Simulation summary

Within r2SCAN+rVV10, PbGd2Br2 (P-3m1) is found to have a Gd spin moment magnitude (with SOC) of 7.06 μ_B.